[HSE] Au2MgSrSi2 (space group P-3m1, #164), lattice parameters set to SrMgCu2Si2 values: minimum optical phonon frequency ω_min at the Γ point (imaginary modes negative) = 73.32 1/cm
[PET-MAD-S 1.6 (machine-learned potential)] BeNa2GeSeS3 (space group P1, #1): bulk modulus B = 38 GPa
[GGA-PBEsol] RaLi2GeSe4 (space group I-42m, #121): volume per atom = 25.9 Å³ per atom
[DD-RSH-CAM] rocksalt rubidium chloride: computed band gap = 8.70 eV; vs measured: band gap 8.3 eV
[GGA-PBEsol] Nb7Cu (space group P4/mmm), on the lattice of Nb7Au (remark: without LO-TO splitting): highest optical phonon frequency at Γ = 236 1/cm
[HSE] monoclinic wolframite-type cupric tungstate, ε_biax = +2% in the (010) plane (remark: not the ground state): total magnetic moment per atom = 0.17 μ_B/atom
[SOGGA11] In6CdZn2Y3 (space group C2/m, #12), uniaxial [010] strain of -1%: volume per atom = 24.3 Å³ per atom
[SevenNet-l3i5+D3(BJ) (machine-learned potential)] Si3GeS4Se4 (space group Imm2) (remark: doubtful: it relaxed to a cell whose proportions differ from the given one's by over 8%): enthalpy of formation = -0.50 eV per atom
[DD-RSH-CAM] Zn2Hg2MgSe5 (space group Imm2, #44): computed band gap = 1.43 eV
[HSE03] AlInSc2N4 (space group R-3m, #166), uniaxial [0001] strain of +2%: computed lowest direct bandgap = 3.052 eV
[SCAN] Al4AgMg (space group C2/m, #12), (001) plane strained biaxially by +2.4%, remaining dimensions unchanged: density of electronic states g(E) within roughly 0.2 eV on either side of the Fermi level = 0.364 states/eV per atom
[GGA-PBEsol] SnPbYI7 (space group Cm): enthalpy of formation = -1.10 eV per atom
[WC] BeSrBaAs2 (space group Cm, #8): density of electronic states g(E) within roughly 0.4 eV on either side of the Fermi level = 0.131 states/eV per atom
[GGA-PBEsol] InTi2NbB (space group P4/mmm, #123), lattice parameters set to HfTi2InB values: phonon-limited in-plane resistivity ρab at 300 K = 100.1 μΩ cm, phonon contribution to the c-axis resistivity at 300 K = 60.88 μΩ cm, electron-phonon coupling parameter = 0.522, 300 K electron mean free path = 2.092 nm
[vdW-DF-cx] Mg3ZnO4 (space group P4/nmm), -1.5% biaxial strain in the (001) plane: volume per atom = 9.5 Å³ per atom
[PET-OMat-S+D3(BJ) (machine-learned potential)] CuPN2 (space group I-42d), -3.6% uniaxial strain along [001]: E_strain = 7.254 meV atom⁻¹, uniaxial stress σ (positive in tension) = -6.750 GPa
[DFT-LDA] MgSrBaP2 (space group Cm, #8): volume per atom = 27.3 Å³ per atom
[SevenNet-l3i5 (machine-learned potential)] Li5PS (space group P4/mmm): enthalpy of formation = -0.94 eV per atom
[MACE-MPA-0 (machine-learned potential)] NbHfO4 (space group I-4m2, #119), under an applied pressure of 16 GPa: volume per atom = 12.4 Å³ per atom
[DFT-LDA] full-Heusler GaCo2Fe, (001) plane strained biaxially by +2.4%, remaining dimensions unchanged: density of electronic states g(E) within roughly 0.2 eV on either side of the Fermi level = 0.406 states/eV per atom, mean magnitude of the group velocity on the Fermi surface = 4.699 10⁵ m/s, spin polarisation near the Fermi level = 10.02 %, max. atomic spin moment ms = 2.911 μ_B
[r²SCAN] Al2GaInN4 (space group R3m, #160), ε_biax = -2.4% in the (0001) plane: a = 3.140 Å, cell parameter along the c axis = 32.21 Å, mass per unit volume = 5.335 g/cm3, ⟨dNN⟩ = 1.912 Å, minimum distance from Ga to its nearest neighbors = 1.909 Å, d_max from Ga to its first coordination shell = 1.941 Å
[v2-sregTM] OsV2 (space group P-3m1, #164): density of electronic states g(E) within roughly 0.2 eV on either side of the Fermi level = 0.551 states/eV per atom
[HSE] InMo3 (space group P4/mmm, #123), lattice parameters set to Ta3In values: density of electronic states g(E) within roughly 0.2 eV on either side of the Fermi level = 0.479 states/eV per atom, mean magnitude of the group velocity on the Fermi surface = 4.692 10⁵ m/s
[rev-vdW-DF2] AuRh2Zr (space group P4/mmm, #123), lattice parameters set to ZrRh2Cu values: density of electronic states g(E) within roughly 0.2 eV on either side of the Fermi level = 0.738 states/eV per atom, mean magnitude of the group velocity on the Fermi surface = 3.462 10⁵ m/s
[HSE] ZnInMgSr (space group R3m, #160), lattice parameters set to SrMgAgZn values: density of electronic states g(E) within roughly 0.2 eV on either side of the Fermi level = 0.513 states/eV per atom, mean magnitude of the group velocity on the Fermi surface = 5.667 10⁵ m/s
[mBEEF] TaNbW2 (space group Fm-3m): density of electronic states g(E) within roughly 0.2 eV on either side of the Fermi level = 0.616 states/eV per atom, mean magnitude of the group velocity on the Fermi surface = 7.682 10⁵ m/s
[GGA-PBEsol] Mg2HgO3 (space group P42/mmc): minimum optical phonon frequency ω_min at the Γ point (imaginary modes negative) = -46.54 1/cm
[MS-PBEl] GaAgZr4 (space group I422, #97): enthalpy of formation = -0.27 eV per atom
[GGA-PBEsol] Zn2Ca3Eu (space group P4mm, #99): C33 = 42.33 GPa, C44 = 19.23 GPa, max. atomic spin moment ms = 6.866 μ_B, ν (Hill average) = 0.217, polycrystalline longitudinal sound velocity = 3.659 km s⁻¹, S-wave velocity of the polycrystalline material = 2.199 km s⁻¹
[HSE] RuLu2LiO6 (space group P2_1/c, #14), uniaxial [010] strain of -2.4% (remark: without LO-TO splitting): highest optical phonon frequency at Γ = 722 1/cm
[GGA-PBEsol] ZnCdMgTe3 (space group Cm, #8): volume per atom = 31.7 Å³ per atom
[r²SCAN] MgBa2O2I2 (space group I4/mmm, #139) (remark: without LO-TO splitting): highest optical phonon frequency at Γ = 404 1/cm